1. wurtzite gallium nitride, point defect Nb_Ga, charge +1, spin 1/2, about C1 symmetry, nucleus: Ga with 4 N at 1.93 to 1.97 Å, 3.18 Å from the atom with the most spin: DD-PBE0 on HSE06 geometries quadrupole coupling eQVzz/h of ⁶⁹Ga 13.3 MHz, net spin on the atom (in its Voronoi cell) 0.010 electrons